Computed values

With r²SCAN, we obtain for trigonal TiW$_2$ in P$\bar{3}$m1 an elastic stiffness coefficient c$_{13}$ of 180.5 GPa, an elastic stiffness coefficient c$_{33}$ of 345.3 GPa, an elastic stiffness coefficient c$_{44}$ of 99.49 GPa, a Drude plasma energy ħω_p averaged over directions of 5.814 eV, an ω$_p$ (basal plane) of 5.876 eV and a c-axis unscreened plasma energy of 5.690 eV.
Calculations on tetragonal TaNb$_2$ in I4/mmm with GGA-PBE yield an elastic stiffness coefficient c$_{13}$ of 140.7 GPa, an elastic stiffness coefficient c$_{33}$ of 262.5 GPa, an elastic stiffness coefficient c$_{44}$ of 38.16 GPa, a ν$_H$ of 0.381, an isotropic aggregate V$_P$ of 4.652 km s⁻¹ and an isotropic aggregate V$_S$ of 2.040 km s⁻¹.